crystal; symmetry; theory; result; expt.
rutile MnF2; P42/mnm; r²SCAN; "crystal density 3.96 g/cm³; energy above the lowest-energy combination of other phases -248 meV per atom; cohesive energy 4.55 eV atom⁻¹"; density = 3980 kg/m³ (tetragonal, 298 K), cohesive energy = 294.8 kcal/mol
tetragonal CrB; -; PBE; "crystal density 6.25 g/cm³; energy above the lowest-energy combination of other phases -65 meV per atom; cohesive energy 5.72 eV atom⁻¹; N(EF) 0.52 per eV per atom"; density = 6200 kg/m³ (tetragonal)
cesium tantalum telluride Cs3TaTe4; I-43m; PBE; "crystal density 4.46 g/cm³; cohesive energy 3.32 eV atom⁻¹"; -
sodium iron oxide Na3Fe2O4; C2221; r²SCAN; "crystal density 3.49 g/cm³; energy above the lowest-energy combination of other phases 96 meV per atom; cohesive energy 4.22 eV atom⁻¹"; -
barium titanium fluoride BaTiF5; P212121; r²SCAN; "crystal density 4.54 g/cm³; energy above the lowest-energy combination of other phases -40 meV per atom; cohesive energy 5.51 eV atom⁻¹"; -
Hf3O4S2; P-3m1; r2SCAN+rVV10; "crystal density 8.38 g/cm³; cohesive energy 7.30 eV atom⁻¹"; -
Ho-Mg-Au compound HoMg2Au4; I4/mmm; vdW-DF3-opt2; "crystal density 12.46 g/cm³; energy above the lowest-energy combination of other phases 53 meV per atom; N(EF) 0.47 per eV per atom"; -
TaV4Mn5; I4/mmm; r²SCAN; "crystal density 8.09 g/cm³; energy above the lowest-energy combination of other phases 50 meV per atom; cohesive energy 4.43 eV atom⁻¹; N(EF) 0.55 per eV per atom"; -
LuBi(BO3)2; P-1; PBEsol; crystal density 7.13 g/cm³; -
CaGd2B6C3; R-3m; r²SCAN; "crystal density 5.40 g/cm³; energy above the lowest-energy combination of other phases 82 meV per atom; cohesive energy 6.29 eV atom⁻¹; N(EF) 0.33 per eV per atom"; -
lithium titanium oxide Li2TiO3; P4/nmm; r²SCAN; "crystal density 2.65 g/cm³; energy above the lowest-energy combination of other phases 95 meV per atom; cohesive energy 5.50 eV atom⁻¹"; Li2TiO3 (C2/c): density = 3.42 g/cm³
Cd2AsCl2; P21/c; PBE; "crystal density 4.48 g/cm³; energy above the lowest-energy combination of other phases 4 meV per atom; cohesive energy 2.20 eV atom⁻¹"; -